Computed values

Crystal & Space group & Method & net magnetization [μB/atom] \\
\hline
CoTe & P6$_3$/mmc, No. 194 & r²SCAN & 0.00 \\
BaMgCoF$_6$ & C2/c, No. 15 & r2SCAN+U & 0.33 \\